At the PBE level, La2VGe6 (C2/m) shows a magnetic moment of 0.14 μB per atom.